Calculated properties

Task: estimate the r²SCAN result for monoclinic VPtGe [P2$_{1}$/m, monoclinic] (remark: With all its spins parallel, the crystal lies 104 meV per spin above this order in r2SCAN, which is far less than in the model. So its spins don't follow the model, and none of these values can be relied on).
Answer: mean local plus induced spin moment per V atom 1.51 μ_B

Q: What does r2SCAN+U give for monoclinic Co$_{2}$V$_{2}$O$_{5}$(SeO$_{3}$)$_{2}$ [P2$_{1}$/m, monoclinic]?
A: The mean local plus induced spin moment per Co atom is 3 μ_B.

Task: estimate the r2SCAN+U result for hexagonal EuCoOSe [P6$_{3}$mc, hexagonal].
Answer: mean local plus induced spin moment per Eu atom 6.88 μ_B and mean local plus induced spin moment per Co atom 2.89 μ_B

Task: estimate the r²SCAN result for cubic BiPdF$_{6}$ [Fm$\bar{3}$m, cubic].
Answer: mean local plus induced spin moment per Pd atom 1 μ_B

Task: estimate the r2SCAN+U result for rhombohedral Mn$_{3}$WO$_{6}$ [R$\bar{3}$, rhombohedral].
Answer: mean local plus induced spin moment per Mn atom 5 μ_B

Q: What does r2SCAN+rVV10 give for triclinic C$_{16}$H$_{24}$Mn$_{2}$N$_{2}$O$_{10}$ [P$\bar{1}$, triclinic]?
A: The mean local plus induced spin moment per Mn atom is 5 μ_B.

Q: What does r2SCAN+U give for monoclinic Sr$_{2}$YWO$_{6}$ [P2$_{1}$/c, monoclinic]?
A: The mean local plus induced spin moment per W atom is 1 μ_B.

Q: What does r2SCAN+U give for cubic ZnCoAl$_{4}$O$_{8}$ [F$\bar{4}$3m, cubic]?
A: The mean local plus induced spin moment per Co atom is 3 μ_B.

Task: estimate the r²SCAN result for orthorhombic LaYGaSn [Amm2, orthorhombic].
Answer: mean local plus induced spin moment per La atom 0.27 μ_B and mean local plus induced spin moment per Y atom 0.40 μ_B

Q: What does r2SCAN+U give for monoclinic KFe(SeO$_{4}$)$_{2}$ [C2/m, monoclinic]?
A: The mean local plus induced spin moment per Fe atom is 5 μ_B.

Q: What does r²SCAN give for trigonal potassium hexafluororhodate(IV) (K$_{2}$RhF$_{6}$) [P$\bar{3}$m1, trigonal]?
A: The mean local plus induced spin moment per Rh atom is 1 μ_B.

Task: estimate the r²SCAN result for W2RuB2 [Immm].
Answer: mean local plus induced spin moment per Ru atom 0.31 μ_B

Task: estimate the r²SCAN result for rhombohedral RbCrS$_{2}$ [R$\bar{3}$m, rhombohedral].
Answer: mean local plus induced spin moment per Cr atom 3 μ_B

Task: estimate the r²SCAN result for WMn4Ru [F-43m].
Answer: mean local plus induced spin moment per Mn atom 2.01 μ_B

Task: estimate the r2SCAN+U result for Cu3MnO6 [P21/c].
Answer: mean local plus induced spin moment per Mn atom 3 μ_B

Q: What does r2SCAN+U give for rhombohedral SrCo(SeO$_{4}$)$_{2}$ [R$\bar{3}$, rhombohedral]?
A: The mean local plus induced spin moment per Co atom is 3 μ_B.

Task: estimate the r²SCAN result for tetragonal MnFeTe$_{2}$ [P$\bar{4}$m2, tetragonal].
Answer: mean local plus induced spin moment per Mn atom 4.3 μ_B and mean local plus induced spin moment per Fe atom 3.55 μ_B

Q: What does r2SCAN+U give for EuRuCdH6 [F-43m]?
A: The mean local plus induced spin moment per Eu atom is 7 μ_B.

Task: estimate the r2SCAN+U result for double perovskite La$_{2}$NiPtO$_{6}$.
Answer: mean local plus induced spin moment per Ni atom 2 μ_B

Q: What does r²SCAN give for 6H-perovskite Ba$_{3}$YIr$_{2}$O$_{9}$?
A: The mean local plus induced spin moment per Ir atom is 0.40 μ_B.

Task: estimate the r²SCAN result for orthorhombic TaCoRuIr [Pmmm, orthorhombic].
Answer: mean local plus induced spin moment per Co atom 1.03 μ_B

Q: What does r2SCAN+U+rVV10 give for monoclinic MnCrCl$_{6}$ [C2, monoclinic]?
A: The mean local plus induced spin moment per Mn atom is 4 μ_B and the mean local plus induced spin moment per Cr atom is 3 μ_B.

Task: estimate the r²SCAN result for bilayer Ruddlesden–Popper LNO327 [Cmcm, orthorhombic].
Answer: mean local plus induced spin moment per Ni atom 1.5 μ_B

Q: What does r2SCAN+U give for FeAl2O4 [I41/amd]?
A: The mean local plus induced spin moment per Fe atom is 4 μ_B.

Q: What does r2SCAN+U+rVV10 give for trigonal ZrVCl$_{6}$ [P$\bar{3}$1c, trigonal]?
A: The mean local plus induced spin moment per V atom is 3 μ_B.

Task: estimate the r²SCAN result for Ba2CaSbO6 [R-3].
Answer: mean local plus induced spin moment per O atom 0.17 μ_B

Task: estimate the r2SCAN+U result for trigonal NaBaMoF$_{6}$ [P312, trigonal].
Answer: mean local plus induced spin moment per Mo atom 3 μ_B

Q: What does r2SCAN+U give for cubic Ra$_{2}$EuWO$_{6}$ [Fm$\bar{3}$m, cubic]?
A: The mean local plus induced spin moment per Eu atom is 6.99 μ_B.

Task: estimate the r²SCAN result for Sc2MgMnC [P4/mmm] (remark: With all its spins parallel, the crystal lies 261 meV per spin above this order in r2SCAN, which is far more than in the model. So its spins don't follow the model, and none of these values can be relied on).
Answer: mean local plus induced spin moment per Mn atom 2.24 μ_B

Task: estimate the r2SCAN+U result for monoclinic Ca$_{2}$NiNb$_{2}$O$_{8}$ [C2/c, monoclinic].
Answer: mean local plus induced spin moment per Ni atom 2 μ_B

Q: What does r2SCAN+U give for Li4MnFe3O8 [C2/m] (remark: Some of its fitted couplings may be false, so none of these values can be relied on)?
A: The mean local plus induced spin moment per Mn atom is 4 μ_B.

Task: estimate the r²SCAN result for orthorhombic ScCr$_{2}$B$_{4}$ [Immm, orthorhombic] (remark: With all its spins parallel, the crystal lies 99 meV per spin above this order in r2SCAN, which is far less than in the model. So its spins don't follow the model, and none of these values can be relied on).
Answer: mean local plus induced spin moment per Cr atom 2.01 μ_B